Relaxed structures from a DFT study of Zn(C2H5)2 adsorbed on Ru(0001) precovered with 1.3 hfac per nm²

They can include metastable forms and reference structures, such as a clean host or a free molecule. Learned potentials proposed many of the starting structures, and made any amorphous part.

A slab (C14F12H12O4Ru100Zn), relaxed in rev-vdW-DF2 with the first 50 atoms held:
143
Lattice="13.5531 0 0 -6.7765 11.7373 0 0 0 27.5" pbc="T T F"
Ru 0 1.565 6
Ru 2.711 1.565 6
Ru 5.421 1.565 6
Ru 8.132 1.565 6
Ru 10.842 1.565 6
Ru -1.355 3.912 6
Ru 1.355 3.912 6
Ru 4.066 3.912 6
Ru 6.777 3.912 6
Ru 9.487 3.912 6
Ru -2.711 6.26 6
Ru 0 6.26 6
Ru 2.711 6.26 6
Ru 5.421 6.26 6
Ru 8.132 6.26 6
Ru -4.066 8.607 6
Ru -1.355 8.607 6
Ru 1.355 8.607 6
Ru 4.066 8.607 6
Ru 6.776 8.607 6
Ru -5.421 10.955 6
Ru -2.711 10.955 6
Ru 0 10.955 6
Ru 2.711 10.955 6
Ru 5.421 10.955 6
Ru 1.355 0.782 8.138
Ru 4.066 0.782 8.138
Ru 6.777 0.782 8.138
Ru 9.487 0.782 8.138
Ru 12.198 0.782 8.138
Ru 0 3.13 8.138
Ru 2.711 3.13 8.138
Ru 5.421 3.13 8.138
Ru 8.132 3.13 8.138
Ru 10.843 3.13 8.138
Ru -1.355 5.477 8.138
Ru 1.355 5.477 8.138
Ru 4.066 5.477 8.138
Ru 6.777 5.477 8.138
Ru 9.487 5.477 8.138
Ru -2.711 7.825 8.138
Ru 0 7.825 8.138
Ru 2.711 7.825 8.138
Ru 5.421 7.825 8.138
Ru 8.132 7.825 8.138
Ru -4.066 10.172 8.138
Ru -1.355 10.172 8.138
Ru 1.355 10.172 8.138
Ru 4.066 10.172 8.138
Ru 6.777 10.172 8.138
Ru 10.846 1.575 10.249
Ru 0.004 1.556 10.269
Ru 2.712 1.567 10.287
Ru 5.412 1.566 10.286
Ru 8.124 1.557 10.261
Ru -1.354 3.912 10.26
Ru 1.355 3.896 10.288
Ru 4.069 3.907 10.273
Ru 6.784 3.899 10.257
Ru 9.487 3.913 10.255
Ru 2.707 6.245 10.27
Ru 5.422 6.245 10.263
Ru -2.713 6.265 10.271
Ru -0.006 6.272 10.257
Ru 8.128 6.264 10.263
Ru -4.062 8.611 10.278
Ru -1.361 8.604 10.252
Ru 1.322 8.618 10.284
Ru 4.077 8.611 10.303
Ru 6.779 8.613 10.287
Ru -2.714 10.946 10.287
Ru -5.423 10.951 10.279
Ru -0.004 10.953 10.278
Ru 2.719 10.957 10.272
Ru 5.42 10.954 10.272
Ru 4.076 0.731 12.339
Ru 1.382 0.8 12.333
Ru 6.757 0.789 12.333
Ru -0.022 3.134 12.329
Ru 8.177 3.122 12.32
Ru 10.849 3.179 12.322
Ru -1.345 5.465 12.329
Ru 1.29 5.462 12.303
Ru 9.474 5.465 12.337
Ru 5.414 7.74 12.339
Ru -2.717 7.827 12.349
Ru 2.662 7.807 12.312
Ru 8.17 7.83 12.337
Ru -4.075 10.162 12.335
Ru -1.365 10.174 12.329
Ru 1.398 10.197 12.346
Ru 9.471 0.844 12.379
Ru 12.22 0.835 12.403
Ru 2.685 3.144 12.369
Ru 5.459 3.079 12.427
Ru 4.008 5.494 12.42
Ru 6.847 5.451 12.384
Ru 0.004 7.827 12.411
Ru 4.078 10.115 12.439
Ru 6.75 10.142 12.361
O 3.461 4.193 14.061
O 4.917 6.576 14.073
O 5.5 10.335 14.091
O 2.704 10.379 14.082
C 9.589 0.007 14.332
C 6.043 5.794 14.33
H 2.756 7.937 14.287
C 5.427 11.699 14.347
C 10.912 0.624 14.435
C 4.669 3.566 14.359
C 5.895 4.342 14.448
Zn -2.727 6.191 14.515
C 0.505 7.97 14.505
H 0.359 9.017 14.812
H 1.995 6.383 14.85
C 1.89 7.48 14.874
H 10.921 1.579 14.966
H 6.703 3.848 14.991
H -0.262 7.362 15.007
F 0.95 0.077 15.052
F 3.604 1.54 15.111
F 7.331 7.673 15.108
F 0.588 11.718 15.201
C 8.625 0.423 15.436
C 13.222 0.391 15.401
C 6.883 6.428 15.434
C 4.469 2.533 15.465
F -0.366 1.726 15.629
F 8.574 1.771 15.594
F 7.971 5.677 15.741
F 5.627 1.946 15.83
H 2.201 7.822 15.881
H -1.827 3.791 16.252
C -2.467 5.874 16.449
H 9.977 3.983 16.5
F 3.943 3.125 16.565
F 6.157 6.565 16.569
F 6.205 11.507 16.579
F 2.227 11.633 16.629
H -1.476 6.269 16.722
C 10.963 4.386 16.776
H -3.225 6.477 16.971
H 11.097 4.202 17.856

A slab (C14F12H12O4Ru100Zn), relaxed in rev-vdW-DF2 with the first 50 atoms held:
143
Lattice="13.5531 0 0 -6.7765 11.7373 0 0 0 27.5" pbc="T T F"
Ru 0 1.565 6
Ru 2.711 1.565 6
Ru 5.421 1.565 6
Ru 8.132 1.565 6
Ru 10.842 1.565 6
Ru -1.355 3.912 6
Ru 1.355 3.912 6
Ru 4.066 3.912 6
Ru 6.777 3.912 6
Ru 9.487 3.912 6
Ru -2.711 6.26 6
Ru 0 6.26 6
Ru 2.711 6.26 6
Ru 5.421 6.26 6
Ru 8.132 6.26 6
Ru -4.066 8.607 6
Ru -1.355 8.607 6
Ru 1.355 8.607 6
Ru 4.066 8.607 6
Ru 6.776 8.607 6
Ru -5.421 10.955 6
Ru -2.711 10.955 6
Ru 0 10.955 6
Ru 2.711 10.955 6
Ru 5.421 10.955 6
Ru 1.355 0.782 8.138
Ru 4.066 0.782 8.138
Ru 6.777 0.782 8.138
Ru 9.487 0.782 8.138
Ru 12.198 0.782 8.138
Ru 0 3.13 8.138
Ru 2.711 3.13 8.138
Ru 5.421 3.13 8.138
Ru 8.132 3.13 8.138
Ru 10.843 3.13 8.138
Ru -1.355 5.477 8.138
Ru 1.355 5.477 8.138
Ru 4.066 5.477 8.138
Ru 6.777 5.477 8.138
Ru 9.487 5.477 8.138
Ru -2.711 7.825 8.138
Ru 0 7.825 8.138
Ru 2.711 7.825 8.138
Ru 5.421 7.825 8.138
Ru 8.132 7.825 8.138
Ru -4.066 10.172 8.138
Ru -1.355 10.172 8.138
Ru 1.355 10.172 8.138
Ru 4.066 10.172 8.138
Ru 6.777 10.172 8.138
Ru 10.846 1.575 10.244
Ru 0.004 6.259 10.248
Ru 5.408 6.268 10.244
Ru 0.011 1.549 10.258
Ru 2.72 1.56 10.279
Ru 5.413 1.564 10.292
Ru 8.124 1.566 10.283
Ru -1.356 3.917 10.262
Ru 1.361 3.905 10.276
Ru 4.068 3.909 10.277
Ru 6.773 3.918 10.283
Ru 9.478 3.91 10.264
Ru 2.707 6.243 10.271
Ru -2.71 6.271 10.26
Ru 8.133 6.258 10.259
Ru -4.077 8.604 10.28
Ru -1.354 8.602 10.273
Ru 1.335 8.606 10.28
Ru 4.052 8.612 10.305
Ru 6.766 8.615 10.263
Ru -5.423 10.945 10.284
Ru -2.712 10.953 10.291
Ru -0.013 10.953 10.284
Ru 2.716 10.963 10.272
Ru 5.415 10.955 10.274
Ru 1.388 0.793 12.332
Ru 4.069 0.769 12.346
Ru 6.755 0.796 12.336
Ru 0.013 3.114 12.331
Ru 2.706 3.127 12.345
Ru 5.393 3.114 12.34
Ru 10.907 3.149 12.31
Ru 1.365 5.429 12.339
Ru -1.322 5.453 12.314
Ru 4.065 5.456 12.328
Ru -2.733 7.784 12.349
Ru 2.695 7.767 12.341
Ru 5.403 7.778 12.307
Ru -4.075 10.187 12.341
Ru -1.367 10.171 12.327
Ru 1.397 10.184 12.335
Ru 9.484 0.837 12.379
Ru 12.219 0.837 12.396
Ru 8.157 3.174 12.356
Ru 9.563 5.435 12.433
Ru 6.746 5.475 12.378
Ru 0.026 7.824 12.392
Ru 8.115 7.833 12.388
Ru 4.067 10.117 12.444
Ru 6.738 10.162 12.36
O 8.582 4.373 14.112
O -3.522 6.829 14.11
O 2.649 10.38 14.086
O 5.469 10.35 14.09
C 9.534 0.005 14.337
C 5.38 11.716 14.35
C 10.851 0.623 14.442
C 7.464 5.159 14.36
C 8.803 7.413 14.378
H 2.572 7.977 14.38
Zn -0.13 4.535 14.534
C 7.598 6.608 14.466
C 0.33 8.108 14.501
H 0.168 9.167 14.76
F 7.234 0.248 15.019
H 10.856 1.582 14.963
H 6.765 7.102 14.97
H -0.491 7.53 14.957
C 1.682 7.633 14.999
F -3.82 9.549 15.001
F 0.89 0.162 15.089
F 6.133 3.278 15.058
H 1.753 6.537 15.07
C 13.147 0.395 15.434
C 8.536 0.45 15.402
C 6.548 4.531 15.406
C -4.624 8.518 15.421
F 5.433 5.274 15.621
F -0.504 1.715 15.738
F 8.663 1.754 15.715
F 7.737 9.05 15.752
H 1.945 8.066 15.983
H -2.702 5.337 16.08
H 11.12 3.614 16.395
C -0.599 4.823 16.433
F 1.926 11.47 16.541
F 7.187 4.406 16.594
F -4.055 8.04 16.553
F 6.142 11.443 16.576
C -2.098 4.628 16.665
H -0.276 5.839 16.708
H 0.006 4.109 17.014
H -2.356 4.776 17.729

A slab (C14F12H12O4Ru100Zn), relaxed in rev-vdW-DF2 with the first 50 atoms held:
143
Lattice="13.5531 0 0 -6.7765 11.7373 0 0 0 27.5" pbc="T T F"
Ru 0 1.565 6
Ru 2.711 1.565 6
Ru 5.421 1.565 6
Ru 8.132 1.565 6
Ru 10.842 1.565 6
Ru -1.355 3.912 6
Ru 1.355 3.912 6
Ru 4.066 3.912 6
Ru 6.777 3.912 6
Ru 9.487 3.912 6
Ru -2.711 6.26 6
Ru 0 6.26 6
Ru 2.711 6.26 6
Ru 5.421 6.26 6
Ru 8.132 6.26 6
Ru -4.066 8.607 6
Ru -1.355 8.607 6
Ru 1.355 8.607 6
Ru 4.066 8.607 6
Ru 6.776 8.607 6
Ru -5.421 10.955 6
Ru -2.711 10.955 6
Ru 0 10.955 6
Ru 2.711 10.955 6
Ru 5.421 10.955 6
Ru 1.355 0.782 8.138
Ru 4.066 0.782 8.138
Ru 6.777 0.782 8.138
Ru 9.487 0.782 8.138
Ru 12.198 0.782 8.138
Ru 0 3.13 8.138
Ru 2.711 3.13 8.138
Ru 5.421 3.13 8.138
Ru 8.132 3.13 8.138
Ru 10.843 3.13 8.138
Ru -1.355 5.477 8.138
Ru 1.355 5.477 8.138
Ru 4.066 5.477 8.138
Ru 6.777 5.477 8.138
Ru 9.487 5.477 8.138
Ru -2.711 7.825 8.138
Ru 0 7.825 8.138
Ru 2.711 7.825 8.138
Ru 5.421 7.825 8.138
Ru 8.132 7.825 8.138
Ru -4.066 10.172 8.138
Ru -1.355 10.172 8.138
Ru 1.355 10.172 8.138
Ru 4.066 10.172 8.138
Ru 6.777 10.172 8.138
Ru 10.845 1.576 10.246
Ru 5.403 6.253 10.24
Ru 8.142 6.274 10.25
Ru 0.01 1.554 10.266
Ru 2.724 1.559 10.291
Ru 5.418 1.573 10.304
Ru 8.122 1.552 10.278
Ru -1.352 3.912 10.262
Ru 1.357 3.903 10.283
Ru 4.073 3.906 10.276
Ru 6.779 3.895 10.252
Ru 9.485 3.913 10.258
Ru 2.7 6.249 10.268
Ru -2.711 6.263 10.286
Ru 0.001 6.265 10.262
Ru -4.062 8.608 10.272
Ru -1.36 8.599 10.255
Ru 1.33 8.611 10.286
Ru 4.068 8.613 10.299
Ru 6.784 8.61 10.29
Ru -5.423 10.946 10.28
Ru -0.005 10.947 10.284
Ru 5.419 10.95 10.271
Ru -2.711 10.953 10.285
Ru 2.722 10.956 10.272
Ru 4.078 0.733 12.344
Ru 1.381 0.773 12.329
Ru 6.761 0.769 12.339
Ru -0.012 3.132 12.326
Ru 2.684 3.098 12.334
Ru 8.194 3.154 12.334
Ru 10.895 3.152 12.312
Ru 1.319 5.444 12.312
Ru 4.064 5.449 12.347
Ru -1.329 5.454 12.332
Ru 6.789 5.506 12.292
Ru -2.709 7.829 12.349
Ru 2.697 7.784 12.327
Ru 5.449 7.776 12.315
Ru 8.157 7.84 12.336
Ru -4.061 10.159 12.337
Ru -1.367 10.161 12.329
Ru 1.405 10.185 12.344
Ru 9.482 0.833 12.38
Ru 12.22 0.835 12.395
Ru 9.441 5.434 12.399
Ru 0.019 7.818 12.42
Ru 4.077 10.11 12.446
Ru 6.764 10.139 12.371
Ru 5.422 3.119 12.493
O 8.469 4.381 14.094
O 2.677 10.372 14.093
O 5.491 10.352 14.092
C 9.559 -0.001 14.343
C 7.154 4.902 14.287
O 4.109 5.074 14.326
H 2.819 7.856 14.281
C 5.403 11.717 14.344
C 10.875 0.623 14.447
C 6.192 3.773 14.484
C 4.766 3.911 14.504
Zn -2.652 6.24 14.515
C 0.556 7.972 14.503
H 1.995 6.339 14.848
H 0.442 9.023 14.809
C 1.924 7.438 14.868
H 10.88 1.581 14.971
F 2.679 2.859 14.996
H 6.596 2.906 15.019
H -0.226 7.387 15.011
F 0.923 0.108 15.055
F 7.265 0.194 15.058
F 8.097 6.928 15.187
C 8.567 0.428 15.419
C 13.193 0.421 15.399
C 3.982 2.977 15.421
C 7.187 5.927 15.419
F 4.493 1.729 15.502
F -0.4 1.757 15.617
F 5.999 6.525 15.626
F 8.663 1.744 15.716
H 2.249 7.775 15.872
H -1.754 3.825 16.241
H 10.032 3.985 16.399
C -2.447 5.89 16.448
F 7.56 5.346 16.593
F 1.992 11.471 16.563
F 6.175 11.544 16.581
F 3.927 3.478 16.674
C 10.997 4.394 16.737
H -1.48 6.302 16.775
H -3.246 6.465 16.941
H 11.078 4.19 17.819

A slab (C14F12H12O4Ru100Zn), relaxed in rev-vdW-DF2 with the first 50 atoms held:
143
Lattice="13.5531 0 0 -6.7765 11.7373 0 0 0 27.5" pbc="T T F"
Ru 0 1.565 6
Ru 2.711 1.565 6
Ru 5.421 1.565 6
Ru 8.132 1.565 6
Ru 10.842 1.565 6
Ru -1.355 3.912 6
Ru 1.355 3.912 6
Ru 4.066 3.912 6
Ru 6.777 3.912 6
Ru 9.487 3.912 6
Ru -2.711 6.26 6
Ru 0 6.26 6
Ru 2.711 6.26 6
Ru 5.421 6.26 6
Ru 8.132 6.26 6
Ru -4.066 8.607 6
Ru -1.355 8.607 6
Ru 1.355 8.607 6
Ru 4.066 8.607 6
Ru 6.776 8.607 6
Ru -5.421 10.955 6
Ru -2.711 10.955 6
Ru 0 10.955 6
Ru 2.711 10.955 6
Ru 5.421 10.955 6
Ru 1.355 0.782 8.138
Ru 4.066 0.782 8.138
Ru 6.777 0.782 8.138
Ru 9.487 0.782 8.138
Ru 12.198 0.782 8.138
Ru 0 3.13 8.138
Ru 2.711 3.13 8.138
Ru 5.421 3.13 8.138
Ru 8.132 3.13 8.138
Ru 10.843 3.13 8.138
Ru -1.355 5.477 8.138
Ru 1.355 5.477 8.138
Ru 4.066 5.477 8.138
Ru 6.777 5.477 8.138
Ru 9.487 5.477 8.138
Ru -2.711 7.825 8.138
Ru 0 7.825 8.138
Ru 2.711 7.825 8.138
Ru 5.421 7.825 8.138
Ru 8.132 7.825 8.138
Ru -4.066 10.172 8.138
Ru -1.355 10.172 8.138
Ru 1.355 10.172 8.138
Ru 4.066 10.172 8.138
Ru 6.777 10.172 8.138
Ru -0.001 1.569 10.246
Ru 8.144 1.565 10.244
Ru 2.708 6.247 10.246
Ru 2.696 1.552 10.28
Ru 5.433 1.569 10.272
Ru 10.846 1.562 10.263
Ru -1.358 3.918 10.275
Ru 1.338 3.919 10.272
Ru 4.062 3.899 10.304
Ru 6.774 3.904 10.277
Ru 9.479 3.927 10.262
Ru 5.421 6.249 10.261
Ru -2.709 6.271 10.278
Ru -0.001 6.265 10.278
Ru 8.123 6.263 10.283
Ru -4.066 8.606 10.291
Ru -1.36 8.6 10.292
Ru 1.357 8.601 10.281
Ru 4.063 8.612 10.258
Ru 6.772 8.6 10.28
Ru -2.719 10.946 10.284
Ru -0.004 10.949 10.283
Ru 2.702 10.948 10.264
Ru 5.432 10.948 10.259
Ru -5.425 10.958 10.277
Ru 4.096 0.813 12.335
Ru 9.536 0.825 12.31
Ru 12.198 0.823 12.316
Ru 2.65 3.149 12.342
Ru 10.841 3.143 12.335
Ru -0.038 3.158 12.341
Ru -1.358 5.472 12.343
Ru 1.334 5.483 12.33
Ru 4.015 5.484 12.306
Ru 9.515 5.496 12.331
Ru -2.718 7.831 12.348
Ru -0.025 7.809 12.341
Ru 8.144 7.804 12.341
Ru -1.354 10.148 12.334
Ru -4.072 10.16 12.327
Ru 1.374 0.798 12.388
Ru 6.83 0.75 12.375
Ru 8.193 3.121 12.404
Ru 5.373 3.16 12.446
Ru 6.747 5.452 12.358
Ru 2.699 7.799 12.378
Ru 5.426 7.81 12.378
Ru 1.408 10.173 12.355
Ru 6.73 10.172 12.351
Ru 4.067 10.253 12.432
O 4.907 1.803 14.079
O 6.269 4.264 14.086
O 2.647 9.938 14.118
O 5.498 9.955 14.113
C 6.144 1.218 14.332
C 7.331 2.061 14.443
H 2.766 2.94 14.389
C 7.411 3.513 14.351
C 2.765 8.578 14.365
C 5.385 8.597 14.374
C 1.84 0.891 14.48
C 4.081 7.963 14.465
Zn 12.012 2.254 14.554
H 2.7 0.245 14.723
H 0.95 0.424 14.932
H 8.165 1.593 14.97
C 2.058 2.298 15.006
H 4.089 6.992 14.964
F 7.696 8.334 15.007
F 0.464 8.36 15.039
F -1.573 10.845 15.02
H 1.122 2.869 15.104
F 8.693 5.42 15.082
C 6.029 0.136 15.401
C 8.261 4.177 15.432
C 1.754 8.091 15.399
C 6.4 8.143 15.416
F 1.839 6.754 15.607
F 9.364 3.448 15.733
F 6.265 6.84 15.73
F 0.444 11.332 15.717
H 2.58 2.306 15.982
F 5.489 0.643 16.538
C 11.914 1.903 16.502
H 5.853 11.569 16.502
H 10.845 1.678 16.648
F 7.55 4.319 16.575
F 1.951 8.701 16.591
F 6.263 8.859 16.559
C 12.78 0.773 17.05
H 0.299 1.016 17.013
H -1.437 2.862 17.005
H 12.535 0.574 18.108

A slab (C14F12H12O4Ru100Zn), relaxed in rev-vdW-DF2 with the first 50 atoms held:
143
Lattice="13.5531 0 0 -6.7765 11.7373 0 0 0 27.5" pbc="T T F"
Ru 0 1.565 6
Ru 2.711 1.565 6
Ru 5.421 1.565 6
Ru 8.132 1.565 6
Ru 10.842 1.565 6
Ru -1.355 3.912 6
Ru 1.355 3.912 6
Ru 4.066 3.912 6
Ru 6.777 3.912 6
Ru 9.487 3.912 6
Ru -2.711 6.26 6
Ru 0 6.26 6
Ru 2.711 6.26 6
Ru 5.421 6.26 6
Ru 8.132 6.26 6
Ru -4.066 8.607 6
Ru -1.355 8.607 6
Ru 1.355 8.607 6
Ru 4.066 8.607 6
Ru 6.776 8.607 6
Ru -5.421 10.955 6
Ru -2.711 10.955 6
Ru 0 10.955 6
Ru 2.711 10.955 6
Ru 5.421 10.955 6
Ru 1.355 0.782 8.138
Ru 4.066 0.782 8.138
Ru 6.777 0.782 8.138
Ru 9.487 0.782 8.138
Ru 12.198 0.782 8.138
Ru 0 3.13 8.138
Ru 2.711 3.13 8.138
Ru 5.421 3.13 8.138
Ru 8.132 3.13 8.138
Ru 10.843 3.13 8.138
Ru -1.355 5.477 8.138
Ru 1.355 5.477 8.138
Ru 4.066 5.477 8.138
Ru 6.777 5.477 8.138
Ru 9.487 5.477 8.138
Ru -2.711 7.825 8.138
Ru 0 7.825 8.138
Ru 2.711 7.825 8.138
Ru 5.421 7.825 8.138
Ru 8.132 7.825 8.138
Ru -4.066 10.172 8.138
Ru -1.355 10.172 8.138
Ru 1.355 10.172 8.138
Ru 4.066 10.172 8.138
Ru 6.777 10.172 8.138
Ru 10.84 1.544 10.285
Ru 0.002 1.556 10.277
Ru 2.705 1.568 10.267
Ru 5.412 1.563 10.252
Ru 8.132 1.572 10.27
Ru -1.345 3.912 10.279
Ru 1.368 3.915 10.282
Ru 4.068 3.916 10.273
Ru 6.773 3.908 10.267
Ru 9.479 3.918 10.281
Ru -2.695 6.266 10.265
Ru 0.001 6.259 10.273
Ru 2.707 6.258 10.289
Ru 5.424 6.262 10.278
Ru 8.124 6.259 10.279
Ru -4.069 8.607 10.274
Ru -1.348 8.619 10.256
Ru 1.36 8.598 10.284
Ru 4.075 8.611 10.287
Ru 6.768 8.611 10.282
Ru 5.426 10.948 10.271
Ru -5.423 10.95 10.274
Ru -2.716 10.952 10.262
Ru 0.012 10.957 10.265
Ru 2.717 10.958 10.285
Ru 1.35 0.776 12.333
Ru 4.034 0.762 12.321
Ru 12.211 0.768 12.34
Ru 0.013 3.063 12.325
Ru 2.713 3.116 12.335
Ru 10.898 3.086 12.306
Ru 4.038 5.488 12.333
Ru 9.568 5.505 12.33
Ru 2.753 7.848 12.339
Ru 5.43 7.815 12.336
Ru 8.109 7.844 12.332
Ru 1.363 10.147 12.332
Ru -4.065 10.172 12.329
Ru -1.357 10.209 12.319
Ru 4.07 10.177 12.34
Ru 6.781 10.168 12.341
Ru 6.742 0.745 12.387
Ru 9.486 0.804 12.372
Ru 5.363 3.12 12.404
Ru 8.198 3.167 12.439
Ru -1.349 5.397 12.444
Ru 1.351 5.443 12.367
Ru 6.817 5.461 12.351
Ru -2.719 7.889 12.385
Ru 0.022 7.887 12.416
O 8.665 1.862 14.078
O 7.287 4.299 14.08
O 0.053 5.618 14.061
O -2.759 5.657 14.083
C 7.428 1.273 14.334
C 6.145 3.553 14.341
C -2.646 7.023 14.333
C 6.228 2.104 14.435
C -0.026 6.976 14.353
C -1.323 7.631 14.456
H 3.713 0.164 14.953
H 5.403 1.635 14.976
F 8.614 7.177 15.038
H -1.306 8.58 14.997
F 4.904 5.488 15.05
F 2.266 7.073 15.082
F 1.808 11.131 15.246
H 2.406 1.313 15.319
C 7.546 0.233 15.441
C 5.261 4.217 15.395
C 0.978 7.343 15.443
C -3.655 7.471 15.388
F -0.366 11.218 15.549
F 4.117 3.525 15.607
F -3.599 8.813 15.604
H -4.607 11.307 15.559
C 2.899 0.387 15.677
F 0.918 8.65 15.767
F 7.735 0.825 16.648
F 5.912 4.306 16.577
F 0.737 6.626 16.566
F -3.428 6.86 16.571
C 3.414 0.509 17.113
H 4.071 1.391 17.215
H -1.275 8.438 17.623
H 2.567 0.69 17.796
Zn -2.371 10.697 17.775
H 0.67 9.998 18.228
C -1.358 9.173 18.44
C 0.035 9.517 18.987
H -1.966 8.68 19.218
H 0.57 8.615 19.328
H -0.02 10.205 19.845

A slab (C14F12H12O4Ru100Zn), relaxed in rev-vdW-DF2 with the first 50 atoms held:
143
Lattice="13.5531 0 0 -6.7765 11.7373 0 0 0 30" pbc="T T F"
Ru 0 1.565 6
Ru 2.711 1.565 6
Ru 5.421 1.565 6
Ru 8.132 1.565 6
Ru 10.842 1.565 6
Ru -1.355 3.912 6
Ru 1.355 3.912 6
Ru 4.066 3.912 6
Ru 6.777 3.912 6
Ru 9.487 3.912 6
Ru -2.711 6.26 6
Ru 0 6.26 6
Ru 2.711 6.26 6
Ru 5.421 6.26 6
Ru 8.132 6.26 6
Ru -4.066 8.607 6
Ru -1.355 8.607 6
Ru 1.355 8.607 6
Ru 4.066 8.607 6
Ru 6.776 8.607 6
Ru -5.421 10.955 6
Ru -2.711 10.955 6
Ru 0 10.955 6
Ru 2.711 10.955 6
Ru 5.421 10.955 6
Ru 1.355 0.782 8.138
Ru 4.066 0.782 8.138
Ru 6.777 0.782 8.138
Ru 9.487 0.782 8.138
Ru 12.198 0.782 8.138
Ru 0 3.13 8.138
Ru 2.711 3.13 8.138
Ru 5.421 3.13 8.138
Ru 8.132 3.13 8.138
Ru 10.843 3.13 8.138
Ru -1.355 5.477 8.138
Ru 1.355 5.477 8.138
Ru 4.066 5.477 8.138
Ru 6.777 5.477 8.138
Ru 9.487 5.477 8.138
Ru -2.711 7.825 8.138
Ru 0 7.825 8.138
Ru 2.711 7.825 8.138
Ru 5.421 7.825 8.138
Ru 8.132 7.825 8.138
Ru -4.066 10.172 8.138
Ru -1.355 10.172 8.138
Ru 1.355 10.172 8.138
Ru 4.066 10.172 8.138
Ru 6.777 10.172 8.138
Ru 5.415 1.562 10.246
Ru 10.84 1.544 10.285
Ru 0.001 1.557 10.275
Ru 2.705 1.567 10.266
Ru 8.133 1.571 10.27
Ru -1.345 3.913 10.279
Ru 1.367 3.915 10.283
Ru 4.066 3.917 10.271
Ru 6.773 3.909 10.265
Ru 9.478 3.918 10.282
Ru -2.696 6.266 10.264
Ru 0.002 6.259 10.273
Ru 2.707 6.258 10.29
Ru 5.424 6.262 10.279
Ru 8.124 6.258 10.28
Ru -4.071 8.605 10.272
Ru -1.348 8.619 10.256
Ru 1.362 8.598 10.283
Ru 4.075 8.611 10.285
Ru 6.769 8.611 10.282
Ru -5.423 10.949 10.274
Ru 5.427 10.948 10.271
Ru -2.716 10.952 10.263
Ru 0.013 10.956 10.265
Ru 2.717 10.958 10.285
Ru 1.358 0.774 12.334
Ru 4.033 0.764 12.317
Ru 12.214 0.768 12.34
Ru 0.014 3.062 12.325
Ru 2.713 3.11 12.335
Ru 10.897 3.086 12.306
Ru 4.037 5.489 12.336
Ru 9.567 5.506 12.331
Ru 2.756 7.848 12.338
Ru 5.429 7.816 12.336
Ru 8.108 7.843 12.334
Ru 1.363 10.145 12.333
Ru -4.062 10.177 12.333
Ru -1.362 10.213 12.321
Ru 4.069 10.176 12.338
Ru 6.782 10.169 12.341
Ru 6.745 0.745 12.389
Ru 9.489 0.804 12.371
Ru 5.362 3.117 12.394
Ru 8.195 3.166 12.439
Ru -1.351 5.397 12.444
Ru 1.349 5.444 12.37
Ru 6.815 5.459 12.351
Ru -2.719 7.888 12.38
Ru 0.025 7.885 12.416
O 8.673 1.863 14.075
O 7.271 4.288 14.079
O 0.044 5.615 14.062
O -2.765 5.662 14.084
C 7.442 1.267 14.337
C 6.134 3.531 14.335
C -2.651 7.028 14.332
C 6.234 2.083 14.433
C -0.034 6.973 14.354
C -1.329 7.634 14.452
H 5.413 1.603 14.97
F 4.82 5.434 15.012
F 8.607 7.178 15.026
H -1.312 8.585 14.989
F 2.232 6.963 15.156
F 1.824 11.117 15.23
C 7.571 0.231 15.447
C 5.239 4.186 15.386
C -3.664 7.489 15.379
C 0.96 7.333 15.455
F 4.13 3.453 15.637
F -3.615 8.827 15.58
F -0.339 11.234 15.591
F 0.972 8.656 15.719
F 7.806 0.835 16.64
F 5.904 4.339 16.551
F 0.632 6.695 16.611
F -3.436 6.886 16.568
H -1.197 9.053 17.213
H -2.253 10.282 17.924
C -1.582 9.44 18.167
H -2.206 8.648 18.607
H 0.156 10.673 18.63
C -0.442 9.871 19.096
Zn 0.783 8.445 19.625
H 2.944 7.152 19.719
H 1.575 6.076 19.996
H -0.848 10.294 20.031
C 1.994 7.058 20.273
C 2.241 7.138 21.787
H 2.949 6.366 22.134
H 2.664 8.111 22.083
H 1.313 7.004 22.363
